Calculated properties

Crystal	System	Method	Remark	Segregation energy from a substitutional site in bulk Mo (negative if bound) [eV]
Zr at the Σ3 (111)[1$\bar{1}$0] symmetric tilt grain boundary of bcc Mo	replacing molybdenum 3.8 Å from the grain-boundary plane, one solute atom for every 0.69 nm²	DFT (r2SCAN)	this method missed its lab check	0.19